Calculated properties

| compound | symmetry | theory | remark | result |
|---|---|---|---|---|
| NaNpCl4 | Imma, No. 74 | r²SCAN+rVV10 shifted to the HSE06 gap | - | refractive index for 589 nm light polarised parallel to the a-axis 1.63; refractive index n along [010] at λ = 589 nm 1.72; refractive index for 589 nm light polarised parallel to the c-axis 1.70 |
| Zr4CoZn3 | P4/mmm, No. 123 | r2SCAN | metallic, and in good metals electrons carry most of the heat | Pugh's ratio B/G 2.34; longitudinal sound velocity 5.08 km s⁻¹; shear-wave speed c_s 2.65 km s⁻¹; mean acoustic wave velocity 2.97 km s⁻¹; Θ_D 338 K; glass limit of κ_lat 0.84 W/m·K |